corundum (Al2O3), (V_O–La_Al) defect complex, charge -1, spin 1/2, about C1 symmetry, nucleus: O with 4 Al at 1.85 to 2.08 Å, 2.95 Å from the atom with the most spin by DD-PBE0 on HSE06 geometries -> a_iso(¹⁷O) -31.9 MHz, anisotropic ¹⁷O hyperfine coupling constant b (A∥ = a + 2b) -3.89 MHz, oxygen-17 quadrupole coupling constant (QCC) 2.05 MHz, Voronoi spin population of the atom 0.035 electrons
m-HfO2, (F_O–Ba_Hf) defect complex, charge 0, spin 1/2, on the O site with 3 Hf at a mean 2.08 Å, about C1 symmetry, nucleus: O with 3 Hf at 2.05 to 2.11 Å, 2.66 Å from the atom with the most spin by HSE06 (remark: this charge is never the stable one) -> a_iso(¹⁷O) -6.09 MHz, anisotropic ¹⁷O hyperfine coupling constant b (A∥ = a + 2b) -4.07 MHz, oxygen-17 quadrupole coupling constant (QCC) -0.72 MHz, quadrupolar asymmetry parameter η_Q 0.77, Voronoi spin population of the atom 0.022 electrons, l = 0 projected spin population in the atom's PAW sphere 0.001 electrons
monoclinic ZrO2 (P21/c), Mo on Zr's site, charge -1, spin 3/2, about C1 symmetry, nucleus: O with 2 Zr at 2.04 to 2.08 Å and 1 Mo at 2.06 Å, 2.06 Å from the atom with the most spin by r2SCAN on HSE06 geometries (remark: in a test radical the isotropic part was over 25% off the all-electron value) -> a_iso(¹⁷O) -2.18 MHz, anisotropic ¹⁷O hyperfine coupling constant b (A∥ = a + 2b) 1.57 MHz